Compound  System  Method  Remark  Initial-state contribution to the O 1s binding energy shift from the average over O atoms in the defect-free film [eV]  O 1s binding energy shift in the initial-state approximation, relative to the same atom without the defect [eV]
amorphous In-Ga-Zn-O (In:Ga:Zn = 3:1:1)  O atom (bonded to 2 In, 1 Ga and 1 Zn; 3.16 Å from the defect) at an O vacancy (charge +2; the missing O was bonded to 2 In and 2 Zn; nearest metals Zn at 2.2 Å, In at 2.5 Å, Zn at 2.6 Å, In at 2.7 Å and Zn at 3.6 Å)  r²SCAN  not checked against measurements; a learned potential made the glass; without the cell's charged background, about 0.2 eV higher per unit of positive charge; with the core hole its sign may differ  0.39  0.14